DFT results

We ran optB86b-vdW on neutral interstitial gallium in rhombohedral ordered In$_{0.75}$Ga$_{0.25}$P$_{0.25}$Sb$_{0.75}$ (R3m) (32 atoms per supercell) and found that its average DOS within approximately ±0.4 eV of the Fermi level is 0.145 states/eV per atom.